Compound	Symmetry	Theory	Result
NaS	P-6m2	HSE06	calculated min. direct gap 2.605 eV
CsLiZnSe2	I-4m2	PET-OMat-S (machine-learned potential)	second-order elastic constant C44 12.31 GPa; Poisson's ratio (Voigt–Reuss–Hill average) 0.240; longitudinal sound speed in the polycrystalline material 3.083 km s⁻¹; speed of sound (shear waves, polycrystal) 1.803 km s⁻¹; Debye temperature (elastic) 198.9 K